We ran harmonic transition-state theory on RPBE//rev-vdW-DF2 on conversion of the ring species cyclo[CH2CH2CH2CH2CH2CH2]* to cyclo[CH2CH2CH2CH2CH2CH]* with release of H* onto Mo(110) (remark: the reactant is unbound in this method, so this means little) and found that its decadic logarithm of the forward rate coefficient in s⁻¹ at 200 °C is 3.6, its decadic logarithm of the forward rate coefficient in s⁻¹ at 300 °C is 5.1 and its decadic logarithm of the forward rate coefficient in s⁻¹ at 400 °C is 6.2.
When the reaction Ir(hfac)(CO)2* → Ir(CF3C(O)CC(CF3)O)(CO)2* + H* on Ir(111) (hfac: hexafluoroacetylacetonate) is calculated with harmonic transition-state theory on RPBE//rev-vdW-DF2, the decadic logarithm of the forward rate coefficient in s⁻¹ at 200 °C is 4.1, the decadic logarithm of the forward rate coefficient in s⁻¹ at 300 °C is 5.8, the decadic logarithm of the forward rate coefficient in s⁻¹ at 400 °C is 7.0, the log10 of the reverse rate constant in s⁻¹ at 300 °C, per site at unit coverages is 3.3 and the log10 of the reactive uptake coefficient per gas-surface collision at T = 300 °C is -13.2.
When the reaction SiIN(CH3)2* → SiN(CH3)2* + I* on Si/Ti-terminated C54-TiSi2(131) (axes a < b < c) is calculated with harmonic transition-state theory on RPBE//rev-vdW-DF2 (remark: a bond is so stretched that an adsorbate may be little more than its pieces; the barrier may be far too high, as the path may not begin at the reactant's lowest pose; the path may not begin at the reactant's pose; the saddle is mainly another motion than the bond's breaking), the decadic logarithm of the forward rate coefficient in s⁻¹ at 200 °C is -1.4, the decadic logarithm of the forward rate coefficient in s⁻¹ at 300 °C is 1.0 and the decadic logarithm of the forward rate coefficient in s⁻¹ at 400 °C is 2.7.
We ran harmonic transition-state theory on r²SCAN+rVV10//rev-vdW-DF2 on the reaction CHCHCCH* + O* → CHCCHC* + OH* on Ru(10-11) (remark: the same calculation in rev-vdW-DF2 missed its lab check on barriers) and found that its base-10 logarithm of the per-site forward rate constant in s⁻¹ at 200 °C and unit coverages is -1.4, its base-10 logarithm of the per-site forward rate constant in s⁻¹ at 300 °C and unit coverages is 1.2, its base-10 logarithm of the per-site forward rate constant in s⁻¹ at 400 °C and unit coverages is 3.0 and its log10 of the reverse rate constant in s⁻¹ at 300 °C, per site at unit coverages is 2.7.
When the elementary step CH3NCH2* → CH3NCH* + H* on β-Mo2N(001) (Mo/N termination) is calculated with harmonic transition-state theory on r²SCAN+rVV10//rev-vdW-DF2 (remark: the same calculation in rev-vdW-DF2 missed its lab check on barriers), the decadic logarithm of the forward rate coefficient in s⁻¹ at 200 °C is 9.8, the decadic logarithm of the forward rate coefficient in s⁻¹ at 300 °C is 10.4, the decadic logarithm of the forward rate coefficient in s⁻¹ at 400 °C is 10.8, the log10 of the reverse rate constant in s⁻¹ at 300 °C, per site at unit coverages is 8.7 and the log10 of the reactive uptake coefficient per gas-surface collision at T = 300 °C is 0.0.
We ran harmonic transition-state theory on RPBE//rev-vdW-DF2 on the AlH(CH3)2Cl* + Ir(CO)3* → Ir(CH3)(CO)3* + AlH(CH3)Cl* step on the (110) surface of IrAl with mixed Al/Ir termination (remark: a bond is so stretched that an adsorbate may be little more than its pieces) and found that its base-10 logarithm of the per-site forward rate constant in s⁻¹ at 200 °C and unit coverages is -3.7, its base-10 logarithm of the per-site forward rate constant in s⁻¹ at 300 °C and unit coverages is -0.7, its base-10 logarithm of the per-site forward rate constant in s⁻¹ at 400 °C and unit coverages is 1.5 and its log10 of the reverse rate constant in s⁻¹ at 300 °C, per site at unit coverages is -3.6.
We ran harmonic transition-state theory on r²SCAN+rVV10//rev-vdW-DF2 on Ir(CH2CHCH2)(CO)2(ads) → Ir(CH2CHCH2)(CO)(ads) + CO(ads) on IrSi(011) with Si termination, axes b < a < c (remark: the same calculation in rev-vdW-DF2 missed its lab check on barriers; the barrier may be too low, as DFT didn't follow the whole path) and found that its decadic logarithm of the forward rate coefficient in s⁻¹ at 200 °C is 4.6, its decadic logarithm of the forward rate coefficient in s⁻¹ at 300 °C is 6.0, its decadic logarithm of the forward rate coefficient in s⁻¹ at 400 °C is 7.0 and its log10 of the reverse rate constant in s⁻¹ at 300 °C, per site at unit coverages is 4.0.
We ran harmonic transition-state theory on rev-vdW-DF2 on the elementary step HN(CH3)2* + * → N(CH3)2* + H* on tetragonal WSi2(112) with Si termination (remark: this method missed its lab check on barriers) and found that its decadic logarithm of the forward rate coefficient in s⁻¹ at 200 °C is 4.7, its decadic logarithm of the forward rate coefficient in s⁻¹ at 300 °C is 6.1, its decadic logarithm of the forward rate coefficient in s⁻¹ at 400 °C is 7.2, its log10 of the reverse rate constant in s⁻¹ at 300 °C, per site at unit coverages is 0.3 and its log10 of the reactive uptake coefficient per gas-surface collision at T = 300 °C is 0.0.
When the reaction Al(CH3CH(CH3)O)(N(CH3)2)2* → Al(CH3CH(CH3)O)(N(CH3)2)* + N(CH3)2* on Al-terminated γ-TiAl(110) is calculated with harmonic transition-state theory on r²SCAN+rVV10//rev-vdW-DF2 (remark: the same calculation in rev-vdW-DF2 missed its lab check on barriers; the slab's lower magnetic state isn't used), the decadic logarithm of the forward rate coefficient in s⁻¹ at 200 °C is 6.2, the decadic logarithm of the forward rate coefficient in s⁻¹ at 300 °C is 7.6, the decadic logarithm of the forward rate coefficient in s⁻¹ at 400 °C is 8.6, the log10 of the reverse rate constant in s⁻¹ at 300 °C, per site at unit coverages is 8.1 and the log10 of the reactive uptake coefficient per gas-surface collision at T = 300 °C is 0.0.
We ran harmonic transition-state theory on r²SCAN+rVV10//rev-vdW-DF2 on the reaction Co(iPr-amd)2* + H* → Co(iPr-amd)* + HiPr-amd* on Co/Si-terminated CoSi(100) (HiPr-amd: N,N'-diisopropylacetamidine, iPr-amd: N,N'-diisopropylacetamidinate) (remark: the same calculation in rev-vdW-DF2 missed its lab check on barriers; the energy of spin polarization is rev-vdW-DF2's; close to its periodic image, so may depend on the cell's size; the barrier may be far too high, as the path may not begin at the reactant's lowest pose; the slab's lower magnetic state isn't used) and found that its base-10 logarithm of the per-site forward rate constant in s⁻¹ at 200 °C and unit coverages is -0.8, its base-10 logarithm of the per-site forward rate constant in s⁻¹ at 300 °C and unit coverages is 1.6, its base-10 logarithm of the per-site forward rate constant in s⁻¹ at 400 °C and unit coverages is 3.3 and its log10 of the reverse rate constant in s⁻¹ at 300 °C, per site at unit coverages is -3.3.
When the reaction CH3CH(CH3)NC(CH3)O* + O* → CH3CH(CH2)NC(CH3)O* + OH* on the Co(0001) surface is calculated with harmonic transition-state theory on optB88-vdW//rev-vdW-DF2 (remark: the same calculation in rev-vdW-DF2 missed its lab check on barriers), the base-10 logarithm of the per-site forward rate constant in s⁻¹ at 200 °C and unit coverages is -2.3, the base-10 logarithm of the per-site forward rate constant in s⁻¹ at 300 °C and unit coverages is 0.3, the base-10 logarithm of the per-site forward rate constant in s⁻¹ at 400 °C and unit coverages is 2.2 and the log10 of the reverse rate constant in s⁻¹ at 300 °C, per site at unit coverages is 4.0.
When CH4(ads) → CH3(ads) + H(ads) on Al3Sc(111) with mixed Al/Sc termination is calculated with harmonic transition-state theory on RPBE//rev-vdW-DF2, the decadic logarithm of the forward rate coefficient in s⁻¹ at 200 °C is -3.0, the decadic logarithm of the forward rate coefficient in s⁻¹ at 300 °C is -0.5, the decadic logarithm of the forward rate coefficient in s⁻¹ at 400 °C is 1.3, the log10 of the reverse rate constant in s⁻¹ at 300 °C, per site at unit coverages is 3.6 and the log10 of the reactive uptake coefficient per gas-surface collision at T = 300 °C is -14.7.
When the reaction CH2N* → HCN* + H* on Cu(111) is calculated with harmonic transition-state theory on rev-vdW-DF2 (remark: this method missed its lab check on barriers), the decadic logarithm of the forward rate coefficient in s⁻¹ at 200 °C is 2.6, the decadic logarithm of the forward rate coefficient in s⁻¹ at 300 °C is 4.6, the decadic logarithm of the forward rate coefficient in s⁻¹ at 400 °C is 6.0 and the log10 of the reverse rate constant in s⁻¹ at 300 °C, per site at unit coverages is 7.5.
We ran harmonic transition-state theory on rev-vdW-DF2 on the reaction Al(CH3)2Cl* → Al(CH3)Cl* + CH3* on Rh(111) (remark: this method missed its lab check on barriers; it probably has a faster way to split) and found that its decadic logarithm of the forward rate coefficient in s⁻¹ at 200 °C is 12.3, its decadic logarithm of the forward rate coefficient in s⁻¹ at 300 °C is 12.3, its decadic logarithm of the forward rate coefficient in s⁻¹ at 400 °C is 12.3, its log10 of the reverse rate constant in s⁻¹ at 300 °C, per site at unit coverages is 8.8 and its log10 of the reactive uptake coefficient per gas-surface collision at T = 300 °C is 0.0.
When Si2H6* + F* → SiH3SiH2* + HF* on Si-terminated NbSi2(10-12) is calculated with harmonic transition-state theory on RPBE//rev-vdW-DF2, the base-10 logarithm of the per-site forward rate constant in s⁻¹ at 200 °C and unit coverages is -0.6, the base-10 logarithm of the per-site forward rate constant in s⁻¹ at 300 °C and unit coverages is 1.9, the base-10 logarithm of the per-site forward rate constant in s⁻¹ at 400 °C and unit coverages is 3.7 and the log10 of the reverse rate constant in s⁻¹ at 300 °C, per site at unit coverages is 5.2.
We ran harmonic transition-state theory on r²SCAN+rVV10//rev-vdW-DF2 on the reaction Al(CH3)3Cl* → Al(CH3)3* + Cl* on Al/Co-terminated CoAl(110) (remark: the same calculation in rev-vdW-DF2 missed its lab check on barriers; the barrier may be too low, as DFT didn't follow the whole path; the slab's lower magnetic state isn't used) and found that its decadic logarithm of the forward rate coefficient in s⁻¹ at 200 °C is 11.8, its decadic logarithm of the forward rate coefficient in s⁻¹ at 300 °C is 12.0, its decadic logarithm of the forward rate coefficient in s⁻¹ at 400 °C is 12.2 and its log10 of the reverse rate constant in s⁻¹ at 300 °C, per site at unit coverages is 5.4.